First-principles data

When ScNb3Se6 (space group P63/mcm) is calculated with r2SCAN meta-GGA, the mean Bader atomic volume of scandium is 10.8 Å³, the mean Bader atomic volume of niobium is 14.7 Å³ and the mean Bader atomic volume of selenium is 26.6 Å³.
We ran r2SCAN meta-GGA on tetragonal La8PdPt5 (space group I-4) and found that its density of electronic states at εF is 1.06 per eV per atom.
When monoclinic La6SiSb2S3 (space group C2/m) is calculated with r2SCAN+rVV10, the interband part of Im ε(ω) at a photon energy of 3 eV is 7.9 and the interband part of Im ε(ω) at a photon energy of 5 eV is 7.0.
We ran r2SCAN+rVV10 on monoclinic C8H22Br2Si3 (space group C2/c) and found that its conduction-band density-of-states effective mass is 3.6 mₑ, its NC (300 K) is 1.7e+20 cm^-3, its gap to the next-higher conduction band is 0.13 eV, its effective mass of holes is 7.2 mₑ, its density-of-states mass md* for holes is 8.9 mₑ and its NV (300 K) is 6.7e+20 cm^-3.